Simulation summary

compound  case  method  remark  result
amorphous Si₃N₄ with 4.3×10¹⁴ cm⁻² NH₂ and 4.3×10¹⁴ cm⁻² NH  methoxo(methyl)bis(methylcyclopentadienyl)hafnium adsorbed on a full inhibitor layer of acetylacetone (enol) (bound by Hacac + NH2* → C5H7O2* + NH3; 3.4 per nm²), less one molecule per cell,, slab cell with a surface area of 1.16 nm²  transition-state theory on r2SCAN+rVV10  not checked against measurements; one patch of a glass that a learned potential made; the slab has a lower form; with estimated vibrations  Arrhenius activation energy Ea,des for desorption of the intact molecule, T = 250 °C 0.80 eV; log10 of the pre-exponential factor for molecular desorption in s⁻¹ at 250 °C 18.8; log10 k_des (k_des in s⁻¹) for desorption of the intact molecule at 150 °C 9.2; log10 k_des (k_des in s⁻¹) for desorption of the intact molecule at 250 °C 11.0; log10 k_des (k_des in s⁻¹) for desorption of the intact molecule at 350 °C 12.3
H-covered Ru(0001) (1 ML, fcc sites)  bis(ethylcyclopentadienyl)ruthenium adsorbed, slab cell with a surface area of 1.01 nm²  transition-state theory on r2SCAN+rVV10  not checked against measurements; another reaction may be faster  Arrhenius activation energy Ea,des for desorption of the intact molecule, T = 250 °C 0.86 eV; log10 of the pre-exponential factor for molecular desorption in s⁻¹ at 250 °C 16.9; log10 k_des (k_des in s⁻¹) for desorption of the intact molecule at 150 °C 6.6; log10 k_des (k_des in s⁻¹) for desorption of the intact molecule at 250 °C 8.6; log10 k_des (k_des in s⁻¹) for desorption of the intact molecule at 350 °C 9.9; log10 k_des (k_des in s⁻¹) for desorption of the intact molecule at 450 °C 10.8
pristine W(110)  Mo(CO)6 adsorbed on a full inhibitor layer of 2,2,6,6-tetramethyl-3,5-heptanedione (enol) (bound by Hthd → C11H19O2* + ½ H2; 1.3 per nm²), less one molecule per cell,, slab cell with a surface area of 1.48 nm²  transition-state theory on r2SCAN+rVV10  not checked against measurements; the adsorbed molecule has taken so much charge that it has all but reacted; with estimated vibrations  Arrhenius activation energy Ea,des for desorption of the intact molecule, T = 250 °C 5.77 eV; log10 of the pre-exponential factor for molecular desorption in s⁻¹ at 250 °C 19.5; log10 k_des (k_des in s⁻¹) for desorption of the intact molecule at 150 °C -49.3; log10 k_des (k_des in s⁻¹) for desorption of the intact molecule at 250 °C -36.1; log10 k_des (k_des in s⁻¹) for desorption of the intact molecule at 350 °C -27.2
amorphous SiO₂ with 4.1 OH/nm²  HfCl4 adsorbed on a full inhibitor layer of trimethoxy(phenyl)silane (bound by SiPh(OMe)3 + H* → SiC8H11O2* + CH4O; 2.1 per nm²), less one molecule per cell,, slab cell with a surface area of 1.45 nm²  transition-state theory on ωB97M-V//r2SCAN+rVV10  not checked against measurements; one patch of a glass that a learned potential made; the reference layer relaxed to a lower form; the slab has a lower form; with estimated vibrations  Arrhenius activation energy Ea,des for desorption of the intact molecule, T = 250 °C 1.44 eV; log10 k_des (k_des in s⁻¹) for desorption of the intact molecule at 150 °C 0.4; log10 k_des (k_des in s⁻¹) for desorption of the intact molecule at 250 °C 3.7; log10 k_des (k_des in s⁻¹) for desorption of the intact molecule at 350 °C 5.9